| formula | case | functional | remark | ΔΦ$_{B}$ for electrons (P away from electrode − P toward electrode) [eV] |
|---|---|---|---|---|
| MFM capacitor at V = 0 (film: Pca21 Hf$_{0.5}$Zr$_{0.5}$O$_{2}$ (001), both electrodes: Mo (110)) | 8 cation planes thick, ordered alloy, bcc Mo strained to fit the film, abrupt single-domain model, polarization counted from cubic fluorite, with Nb in place of all the outermost cations and 1/2 O added for each outermost cation at its top interface, at the bottom electrode | PBEsol with a finer k-mesh on r²SCAN+rVV10 geometries | the same calculation in r2SCAN+rVV10 missed its lab check; includes any change in the interface's bonding | 0.08 |